DFT results

r2SCAN+rVV10 gives rocksalt strontia in Fm-3m, #225 a maximum zone-centre phonon frequency ω_max of the modelled cell of 320.6 cm-1.
optB88-vdW predicts that Li2PbGeTeS2Se in Cm has a maximum zone-centre phonon frequency ω_max of the modelled cell of 354.0 cm-1.
r2SCAN gives BaSr2S3 in P-3m1, #164 a maximum zone-centre phonon frequency ω_max of the modelled cell of 258.9 cm-1.
rVV10 gives AlAsSiSe in P3m1, #156 a maximum zone-centre phonon frequency ω_max of the modelled cell of 476.2 cm-1.
r2SCAN predicts that Rb2NaLiZn2O4 in Cm, #8 has a maximum zone-centre phonon frequency ω_max of the modelled cell of 608.2 cm-1 and an excess enthalpy over a mechanical mixture of C2/m RbLiZnO2 and C2/m RbNaZnO2 of 16.44 meV/atom.
r2SCAN gives Cs2Ba2AsSb in P4mm, #99 a maximum zone-centre phonon frequency ω_max of the modelled cell of 120.9 cm-1.
PET-MAD-S 1.6 (machine-learned potential) predicts that InGaAlBN4 in I-4, #82 has a maximum zone-centre phonon frequency ω_max of the modelled cell of 776.7 cm-1.
r2SCAN gives Cs3YNb2O8 in P-3m1, #164 a maximum zone-centre phonon frequency ω_max of the modelled cell of 878.0 cm-1.
r2SCAN+D3(BJ) gives PdPt3S8 in P-3m1, #164 a maximum zone-centre phonon frequency ω_max of the modelled cell of 355.9 cm-1 and an excess enthalpy over a mechanical mixture of P-3m1 PdS2 and P-3m1 PtS2 of 1.076 meV/atom.
r2SCAN gives Ba2ZrSnO6 in R-3, #148 a maximum zone-centre phonon frequency ω_max of the modelled cell of 776.2 cm-1.
optPBE-vdW predicts that TlCl (thallium(I) chloride) in Cmcm, #63 has a maximum zone-centre phonon frequency ω_max of the modelled cell of 111.8 cm-1.
r2SCAN predicts that NaAuF2 in R-3m has a maximum zone-centre phonon frequency ω_max of the modelled cell of 500.0 cm-1.